## tetragonal KTl₂NbSe₄ (space group I4̄2m)
rMGGAC results
computed band-gap energy: 2.3 eV

## LuIn3GaN5 (space group R3m)
r²SCAN results
volume: 15 Å³ per atom

## hexagonal Ti₄O₂PSe (space group P6̄m2), with the lattice vectors of Ti₄C₂PSe
r²SCAN results
density of states within about 0.2 eV of the Fermi energy: 0.692 states/eV per atom

## monoclinic ordered Al₀.₂₅In₀.₇₅Se₂ (space group Cm)
HSE06+D3(BJ) results
computed smallest valence-to-conduction band gap at the same k-point: 1.095 eV